r²SCAN run on interstitial Co in organosilicate glass (SiCOH) where methyl groups number one-third of the Si atoms, in the +1 charge state, mean over the most stable site of each cell (remark: this method missed its lab check; the glass is a bond-switching model) finished: distance between Co and the closest atom = 2.05 Å
r²SCAN run on an extra Co atom in amorphous Al2SiO5, charge +1, mean over cells' lowest sites (remark: this method missed its lab check; a learned potential made the glass) finished: distance between Co and the closest atom = 2.01 Å
PBEsol run on Nb (Im3̄m), Co solute substituting for Nb at the edge dislocation with Burgers vector 1/2⟨111⟩, b = 1/2⟨111⟩, ξ ∥ ⟨112⟩, (110) glide plane, defect repeated periodically every 8.0 Å along the line finished: bulk value of the shortest Co bond length = 2.76 Å, Lowdin charge of Co, bulk = 0.38 e
r²SCAN run on Si (Fd3̄m), Co_Si at a Lomer edge dislocation, Burgers vector 1/2⟨110⟩, line along ⟨110⟩, glide plane (001), core structure: 5/7 ring, one defect per 15.4 Å of line (remark: the crystal between the cell's cores is strongly sheared) finished: nearest-neighbor distance of Co at the dislocation core, charge state 0 = 2.16 Å, Löwdin atomic charge of Co at the dislocation core (defect charge state 0) = 0.50 e, Hirshfeld magnetic moment of Co at the dislocation core in charge state 0 = 0.89 μB, separation between the most favourable binding site and the centre of the dislocation core in charge state 0 = 5.6 Å, ΔV/V (Voronoi) of its most favorable site in the clean core (q = 0) = -0.7 %